With PBEsol, we obtain for hexagonal La2O3 (P-3m1) (-0.75% uniaxial deformation along [1-100]) a lowest optical phonon at the zone centre (negative if imaginary) of 103.7 cm⁻¹. Calculations on a 2D sheet of PtSe2 (-1.5% in-plane biaxial strain) with GFN1-xTB (tight binding) yield a lowest optical phonon at the zone centre (negative if imaginary) of 144.7 cm⁻¹. With MEAM (force field), we obtain for hexagonal close-packed Rh (pressurized to 4.5 GPa) a lowest optical phonon at the zone centre (negative if imaginary) of 174.5 cm⁻¹. With non-SCC DFTB (tight binding), we obtain for SiC (P63/mmc) (-1% uniaxial deformation along [11-20]) a lowest optical phonon at the zone centre (negative if imaginary) of 439.3 cm⁻¹. With LDA, we obtain for GeS (R3m) (-2% biaxial strain in the (0001) plane) a lowest optical phonon at the zone centre (negative if imaginary) of 123.0 cm⁻¹. With PET-OMAD-S (machine-learned potential), we obtain for Al2TaPO8 (P2) a lowest optical phonon at the zone centre (negative if imaginary) of 179.9 cm⁻¹. Calculations on KNbH3 (Pm-3m) (under biaxial strain of +2% in the (111) plane, other dimensions fixed) with PET-OMAD-S (machine-learned potential) yield a lowest optical phonon at the zone centre (negative if imaginary) of 84.18 cm⁻¹. Calculations on La2Si2O7 (P21/m) (biaxially strained by +1% in the (001) plane) with r2SCAN yield a lowest optical phonon at the zone centre (negative if imaginary) of 56.78 cm⁻¹, a mean electronic relative permittivity of 3.135 and a long-wavelength refractive index (mean over directions) of 1.770. Experimentally, unstrained La2Si2O7 (phase not stated) has a refractive index of 1.762 (at 589 nm, greatest principal value). With PBEsol, we obtain for ordered Mg0.75Cd0.25O (Pm-3m) (biaxially strained by +2% in the (001) plane) a lowest optical phonon at the zone centre (negative if imaginary) of 125.2 cm⁻¹, a mean electronic relative permittivity of 4.009, a long-wavelength refractive index (mean over directions) of 2.002 and a birefringence (extraordinary less ordinary index) of -0.016. Calculations on MnFe2Co (Pmmm) with PET-OMat-S (machine-learned potential) yield a lowest optical phonon at the zone centre (negative if imaginary) of 131.6 cm⁻¹. With SevenNet-0 (machine-learned potential), we obtain for a 2D sheet of ZrSSe (+2% in-plane biaxial strain) a lowest optical phonon at the zone centre (negative if imaginary) of 114.0 cm⁻¹. Calculations on AlB2-type YB2 (P6/mmm) (biaxially strained by +2.4% in the (0001) plane) with PBE yield a lowest optical phonon at the zone centre (negative if imaginary) of 337.7 cm⁻¹. With PBEsol, we obtain for ordered Ca0.5Sr0.5SnO3 (Fm-3m) a lowest optical phonon at the zone centre (negative if imaginary) of -220.2 cm⁻¹. Calculations on Zr2Nb2WRe (C2/m) with PBEsol yield a lowest optical phonon at the zone centre (negative if imaginary) of 123.5 cm⁻¹. With PET-OMAD-S (machine-learned potential), we obtain for InGa2AsBi2 (Cm) a lowest optical phonon at the zone centre (negative if imaginary) of 29.80 cm⁻¹. With PBEsol, we obtain for ScCuSTe (Pmm2) (-2% uniaxial deformation along [001]) a lowest optical phonon at the zone centre (negative if imaginary) of 84.80 cm⁻¹. With r2SCAN, we obtain for ordered Si0.5Ge0.5 (Ama2) a lowest optical phonon at the zone centre (negative if imaginary) of 71.62 cm⁻¹. With LDA, we obtain for half-Heusler TiPtSn (F-43m) a lowest optical phonon at the zone centre (negative if imaginary) of 187.6 cm⁻¹, a mean electronic relative permittivity of 19.93, a long-wavelength refractive index (mean over directions) of 4.464 and a birefringence (extraordinary less ordinary index) of 0.000. With vdW-DF-C09, we obtain for SnPtS3Se (P3m1) a lowest optical phonon at the zone centre (negative if imaginary) of 32.43 cm⁻¹. Calculations on InGaAlSb3 (Cm) with r2SCAN yield a lowest optical phonon at the zone centre (negative if imaginary) of 50.26 cm⁻¹. With PBE, we obtain for In2AlP2As (P3m1) a lowest optical phonon at the zone centre (negative if imaginary) of 45.62 cm⁻¹. With MACE-MPA-0 (machine-learned potential), we obtain for HgGaS2Cl (P2/m) a lowest optical phonon at the zone centre (negative if imaginary) of -65.89 cm⁻¹. With r2SCAN, we obtain for rutile TiO2 (P42/mnm) (-2.4% uniaxial strain along [001]) a lowest optical phonon at the zone centre (negative if imaginary) of 106.7 cm⁻¹, a mean electronic relative permittivity of 6.872 and a long-wavelength refractive index (mean over directions) of 2.621. In the lab, unstrained TiO2 (rutile, P42/mnm) shows an electronic permittivity of 7.3 (square of refractive index) and a refractive index of 2.62 (smaller of the two principal indices). With LDA, we obtain for In3P2As (P63mc) a lowest optical phonon at the zone centre (negative if imaginary) of 31.48 cm⁻¹.